Calculated properties

r²SCAN+rVV10 gives the band of the Hf-N stretch of N bonded to two C and Hf (mixed with the skeletal bend at N bonded to two C and Hf; the 3rd highest in wavenumber of 3 such; one mode per cell) at the reacting site after the step O-H* + Hf(NEtMe)4 → O-Hf(NEtMe)3* + HNEtMe on OH-terminated amorphous SiO2 (4.1 OH nm⁻²) (1.5 nm² cell) (remark: one small patch, and a learned potential made the glass; the product may have lower forms) a mean bond length ⟨r⟩ of the stretching bonds of 2.100 angstrom, a Cartesian harmonic force constant k coupling the two atoms along their bond of 13.0 eV/Å² and a participation of the named motion in the band of 28 %.